Calculated properties

| formula | space group | system | theory | remark | average electron effective mass [m_e] |
|---|---|---|---|---|---|
| ordered Ge0.25Si0.75 | Cm, monoclinic | +1% [100] uniaxial strain, lateral dimensions fixed | LDA | doubtful | 0.27 |